| Compound | Space group | System | Method | Remark | Electron effective mass m* [m0] | expt. |
|---|---|---|---|---|---|---|
| Li2BiSbO6 | P4/m | - | DFT (LDA) | doubtful: the gap is so narrow that the bands may be inverted | 0.25 | - |
| CdZn₃S₄ | P4̄3m | - | rev-vdW-DF2 | - | 0.14 | - |
| YAl₃O₆ | R3 | +2.4% uniaxial strain parallel to [0001] | DFT-r2SCAN | - | 0.46 | - |
| ZrHf2S4Se2 | P3m1 | +0.5% biaxial strain in the (0001) plane | PBE+D3(BJ) | - | 0.54 | - |
| Cu₂GaAlTe₄ | I4̄ | +2.4% strain along [100], no Poisson relaxation | PBE+D3(BJ) | doubtful: the gap is so narrow that the bands may be inverted | 0.04 | - |
| Nb2O5 | Pmmn | - | AM05 | - | 0.59 | Nb2O5 (phase not stated): electron mass = 3 m_e (density-of-states) |
| 4H-SiC | P63mc | +1.6% uniaxial strain along [1-100] | DFT-PBEsol | doubtful: the result may have an error that comes from the set-up or the analysis | 0.34 | unstrained SiC (4H, P63mc): electron mass = 0.36 m_e (conductivity) |
| BiNbC₂ | P6₃mc | at 1 gigapascals | r2SCAN+D3(BJ)-ATM | - | 0.41 | - |
| Sc₂TaNbO₈ | C2 | - | DFT-PBE | - | 2.38 | - |
| ScAlO₃ | R3̄c | - | DFT-PBE | - | 2.15 | - |
| TaNbS₅ | Pmm2 | - | DFT-r2SCAN | - | 1.03 | - |
| Sc₄InN₅ | C2/m | -1.5% strain along [010], no Poisson relaxation | DFT-PBEsol | - | 0.39 | - |
| cubic SrSnO₃ | - | at 2.5 gigapascals | DFT-PBEsol | - | 0.21 | - |
| MgCdZn₂O₄ | P3m1 | (0001) in-plane biaxial strain of -1.5% | PBE+D3(BJ) | - | 0.17 | - |
| HgSe | P3221 | - | PW91 | - | 0.68 | HgSe (zinc blende, F-43m): electron mass = 0.03 m_e |
| InSc₃O₆ | Pm | at 4 gigapascals | rev-vdW-DF2 | - | 0.54 | - |
| LaNaTi₂O₆ | P4/mmm | - | DFT-PBE | doubtful | 0.65 | - |
| GaAlAs2 | P3m1 | - | DFT-PBE | - | 0.06 | - |
| GeHf₅N₈ | I4̄ | - | PW91 | - | 1.10 | - |
| CdHg₂Te₃ | C2 | +1.5% uniaxial strain parallel to [100] | PBE+D3(BJ) | - | 0.33 | - |
| SnGeSiS₆ | Cc | at 3 gigapascals | DFT (LDA) | - | 0.39 | - |
| SiO₂ | P6₂22 | (112̄0) in-plane biaxial strain of +1.6% | DFT-PBE | - | 0.52 | SiO2 (amorphous): electron mass = 0.5 m_e (film, tunnelling effective mass, thermally grown thin oxide, Fowler-Nordheim tunnelling) |
| Na₂TaNbO₆ | R3 | (0001) biaxial strain, ε_∥ = +2%, ε_⊥ = 0 | DFT-PBE | doubtful | 3.11 | - |
| LiCuCl₂ | P4/mmm | - | r2SCAN+rVV10 | - | 0.31 | - |
| BiSbSTe₂ | R3m | (0001) in-plane biaxial strain of -2% | r2SCAN+D4 | - | 0.20 | - |
| HfSnO4 | Cmmm | -2% uniaxial strain along [010] | DFT-PBEsol | - | 0.33 | - |
| Ge₂SiN₄ | Pm | +2% strain along [010], no Poisson relaxation | PBE+D3(BJ) | - | 0.34 | - |
| In8Se7S | P3m1 | - | PBE+D3(BJ) | - | 0.07 | - |
| rock salt KF | - | at 7.5 gigapascals | DFT-PBEsol | - | 0.52 | - |
| InGaAl₂AsP₂Sb | Pm | +2.25% shear deformation between [001] and [010] | DFT-PBEsol | doubtful: the gap is so narrow that the bands may be inverted | 0.13 | - |
| MgSc₂GeO₆ | P2₁/c | at 5 gigapascals | r2SCAN+D3(BJ) | - | 1.84 | - |
| LaCo₃B₄O₁₂ | R32 | (0001) in-plane biaxial strain of +3% | DFT-PBEsol | - | 1.68 | - |